[RPBE] Pd9Au2Hg2InSb2(001) slab (Amm2, #38): adsorption energy of O by RPBE = 2.73 eV, adsorption energy of OOH by RPBE = 4.31 eV, adsorption energy of O less that of OOH by RPBE = -1.58 eV
[r²SCAN] Ba7Ru8O32 (P-4) (remark: the magnetic order is undecided): net magnetic moment = 0.04 μB per atom